Simulation summary

Q: What does HLE17 give for PtSnS (space group Pca2₁) (remark: doubtful: the gap is so narrow that the bands may be inverted)?
A: The CBM effective mass is 0.15 m0.

Q: What does PBEsol+D3(BJ)+SOC give for RbGaPH (space group P3m1)?
A: The CBM effective mass is 0.14 m0.

Task: estimate the vdW-DF3-opt1 result for Ba₂ScAuO₆ (space group Fm-3m) (remark: doubtful).
Answer: CBM effective mass 0.52 m0

Q: What does r²SCAN+D3(BJ)-ATM give for GaVO4 (space group Cmcm) (remark: doubtful)?
A: The CBM effective mass is 3.41 m0.

Q: What does r²SCAN+D3(BJ)-ATM give for NaBiSn₂O₆ (space group R3)?
A: The CBM effective mass is 0.74 m0.

Task: estimate the r²SCAN+D3(BJ) result for SiCN2 (space group Pmn21).
Answer: CBM effective mass 0.59 m0

Q: What does r²SCAN give for Rb3InP2 (space group Ibam)?
A: The CBM effective mass is 0.18 m0.

Q: What does PBEsol give for Ba₂Ag₂IBr₅ (space group Cm)?
A: The CBM effective mass is 0.30 m0.

Task: estimate the mBEEF result for Cs₃SeO₄H (space group P-43m).
Answer: CBM effective mass 0.69 m0

Q: What does r²SCAN give for Zn₂BiSbO₆ (space group R-3)?
A: The CBM effective mass is 0.35 m0.

Task: estimate the MVS result for MgLaCuP2 (space group P3m1).
Answer: CBM effective mass 0.55 m0

Task: estimate the r²SCAN+rVV10 result for Sn₂GeSiO₈ (space group Cmmm).
Answer: CBM effective mass 0.26 m0

Task: estimate the LDA result for NaBeP (space group P-6m2).
Answer: CBM effective mass 0.38 m0

Q: What does HSE06+D3(BJ) give for Mo₄Se₅STe₂ (space group P1)?
A: The CBM effective mass is 0.46 m0.

Task: estimate the r²SCAN result for Cu2In2Te3S (space group C2).
Answer: CBM effective mass 0.06 m0

Task: estimate the HISS result for Al₅As₄Sb (space group Imm2).
Answer: CBM effective mass 0.31 m0